germanium substituted on the zirconium site at the 180° domain wall on (010) in ferroelectric Pca2_1 ZrO2, no sign change of the tetragonal X_2⁻ mode, polar layers in register, net charge 0, defect at fractional position (0, 0, 0) of the nonpolar parent, wall area 54 Å² per defect / r²SCAN+rVV10 (remark: not checked against measurements) / size of its energy difference between the two domains 0.000 eV
F in place of O at the 180° domain wall on (100) in polar orthorhombic (Pca21) HfO2, with the tetragonal pattern reversed and the polar layers in register, charge +1, defect at (0.25, 0.75, 0.25) of the non-polar parent's cell, 3-fold O site, one defect per 51 Å² of wall / PBEsol on r²SCAN+rVV10 geometries (remark: not checked against measurements; uncorrected for its images' field, which can attract the wall) / size of its energy difference between the two domains 0.001 eV
Y substituting for Hf paired with an O vacancy at the 180° domain wall on (100) in polar orthorhombic (Pca2₁) Hf0.5Zr0.5O2, tetragonal pattern inverted, polar layers in registry, alternating-layer cation order along c, q = +1, defect sites (0, 0, 0) and (0.25, -0.25, -0.25) in the nonpolar reference cell, 3-coordinate O site, 1 complex per 51 Å² of DW / LDA on r²SCAN+rVV10 geometries (remark: not checked against measurements; the defect changes its form as the wall passes; uncorrected for its images' field, which can attract the wall) / size of its energy difference between the two domains 0.160 eV
Y substituting for Hf paired with an O vacancy at the 180° domain wall on (100) in polar orthorhombic (Pca2₁) HfO2, tetragonal mode preserved across the wall, polar layers in registry, q = +1, defect pair at (0.5, 0, 0.5) and (0.25, -0.25, 0.75) in the nonpolar parent cell, 3-fold coordinated O site, one pair per 51 Å² of wall / r²SCAN+rVV10 (remark: not checked against measurements; uncorrected for its images' field, which can attract the wall) / size of its energy difference between the two domains 0.150 eV
nitrogen substituted on the oxygen site at the 180° domain wall on (010) in ferroelectric Pca2_1 Hf0.5Zr0.5O2, DW with tetragonal motif retained and polar layers lined up, [001] layered cation order, net defect charge -1 e, frac. coords (0.25, 0.75, 0.25) in the nonpolar parent, O site (CN 3), 53 Å² of DW per defect / r²SCAN on r²SCAN+rVV10 geometries (remark: not checked against measurements; uncorrected for its images' field, which can attract the wall) / size of its energy difference between the two domains 0.027 eV
Al substituting for Hf at a (011)-oriented head-to-tail 90° domain wall in ferroelectric orthorhombic Hf0.5Zr0.5O2 (Pca21), a twin that exchanges b and c, by the operation (a,c,b), cations ordered in planes that alternate along a, charge -1, defect at (0, 0, 0) of the non-polar parent's cell, one defect per 75 Å² of wall / HSE06 on r²SCAN+rVV10 geometries (remark: not checked against measurements; the periodic cell distorts the wall's potential step; uncorrected for its images' field, which can attract the wall) / size of its energy difference between the two domains 0.001 eV
interstitial O at the 180° domain wall on (010) in polar orthorhombic (Pca21) Hf0.5Zr0.5O2, Pbca-like DW, reversed tetragonal mode, in-register polar layers, c-layered cations, q = -2, defect at nonpolar parent position (0.5, 0, 1), A_DW = 53 Å² per defect / HSE06 on r²SCAN+rVV10 geometries (remark: not checked against measurements; the defect partly reverses its neighbours; the defect changes its form as the wall passes; uncorrected for its images' field, which can attract the wall) / size of its energy difference between the two domains 0.001 eV
silicon substituted on the zirconium site at the 180° domain wall on (100) in ferroelectric Pca2_1 ZrO2, with the tetragonal pattern reversed and the polar layers in register, charge 0, defect at (0, 0, 0) of the non-polar parent's cell, one defect per 51 Å² of wall / PBEsol on r²SCAN+rVV10 geometries (remark: not checked against measurements; the defect partly reverses its neighbours; the two domains differ here, though by symmetry they shouldn't) / size of its energy difference between the two domains 0.026 eV
As_N at the 180° domain wall parallel to (10-10) in hexagonal wurtzite AlN, zigzag IDB*, defect charge 0 e, 1 defect/185 Å² of domain wall / LDA on r²SCAN+rVV10 geometries (remark: not checked against measurements) / size of its energy difference between the two domains 0.000 eV
Al substituting for Hf paired with an O vacancy at the 180° domain wall on (100) in polar orthorhombic (Pca2₁) HfO2, tetragonal mode preserved across the wall, polar layers in registry, q = +1, defect pair at (0, 0, 0) and (0.25, -0.25, -0.25) in the nonpolar parent cell, 3-fold coordinated O site, one pair per 51 Å² of wall / r²SCAN+rVV10 (remark: not checked against measurements; uncorrected for its images' field, which can attract the wall) / size of its energy difference between the two domains 0.416 eV
La substituting for Hf paired with an O vacancy at the 180° domain wall on (010) in polar orthorhombic (Pca2₁) HfO2, tetragonal mode preserved across the wall, polar layers in registry, q = +1, defect pair at (0, 0, 0) and (-0.25, -0.25, 0.25) in the nonpolar parent cell, 3-fold coordinated O site, one pair per 53 Å² of wall / LDA on r²SCAN+rVV10 geometries (remark: not checked against measurements; the defect's form is only metastable; uncorrected for its images' field, which can attract the wall) / size of its energy difference between the two domains 0.440 eV
H in place of O at the 180° domain wall on (100) in polar orthorhombic (Pca21) Hf0.5Zr0.5O2, with the tetragonal pattern reversed and the polar layers in register, cations ordered in planes that alternate along c, charge +1, defect at (0.25, 0.75, 0.25) of the non-polar parent's cell, 3-fold O site, one defect per 51 Å² of wall / HSE06 on r²SCAN+rVV10 geometries (remark: not checked against measurements; the two domains differ here, though by symmetry they shouldn't; uncorrected for its images' field, which can attract the wall) / size of its energy difference between the two domains 0.036 eV
Gd substituting for Hf paired with an O vacancy at the 180° domain wall on (010) in polar orthorhombic (Pca2₁) HfO2, tetragonal mode preserved across the wall, polar layers in registry, q = +1, defect pair at (0, 0, 0) and (0.25, -0.25, -0.25) in the nonpolar parent cell, 3-fold coordinated O site, one pair per 53 Å² of wall / PBEsol on r²SCAN+rVV10 geometries (remark: not checked against measurements; the defect's form is only metastable; uncorrected for its images' field, which can attract the wall; the defect changes its form as the wall passes) / size of its energy difference between the two domains 0.151 eV
nitrogen substituted on the oxygen site at the 180° domain wall on (010) in ferroelectric Pca2_1 HfO2, with the tetragonal pattern kept and the polar layers in register, at -1% biaxial strain across the polar axis, charge -1, defect at (0.25, 0.75, 0.25) of the non-polar parent's cell, 3-fold O site, one defect per 53 Å² of wall / r²SCAN+rVV10 (remark: not checked against measurements; uncorrected for its images' field, which can attract the wall) / size of its energy difference between the two domains 0.001 eV
Si substituting for Hf paired with an O vacancy at the 180° domain wall on (010) in polar orthorhombic (Pca2₁) Hf0.5Zr0.5O2, DW with tetragonal motif retained and polar layers lined up, [001] layered cation order, net defect charge 0 e, frac. coords (0, 0, 0) and (0.25, -0.25, 0.25) in the nonpolar parent, O site (CN 3), 53 Å² of DW per defect / r²SCAN+rVV10 (remark: not checked against measurements; the defect partly reverses its neighbours) / size of its energy difference between the two domains 0.340 eV
lanthanum substituted on the hafnium site at the 180° domain wall on (010) in ferroelectric Pca2_1 Hf0.5Zr0.5O2, with the tetragonal pattern kept and the polar layers in register, cations ordered in planes that alternate along c, at -2% biaxial strain across the polar axis, charge -1, defect at (0, 0, 0) of the non-polar parent's cell, one defect per 53 Å² of wall / HSE06 on r²SCAN+rVV10 geometries (remark: not checked against measurements; the periodic cell distorts the wall's potential step; uncorrected for its images' field, which can attract the wall) / size of its energy difference between the two domains 0.019 eV